r2SCAN gives Ta2Co in I4/mcm (at 300 K) a median MFP of heat-carrying phonons of 36 nm, a median vg of heat-carrying phonons of 2.3 km/s and a median lifetime of heat-carrying phonons of 19 ps.
r2SCAN+rVV10 gives Cu₂CdGeTe₄ in I-42m, No. 121 (300 K) a median MFP of heat-carrying phonons of 87 nm, a median vg of heat-carrying phonons of 1.9 km/s and a median lifetime of heat-carrying phonons of 48 ps.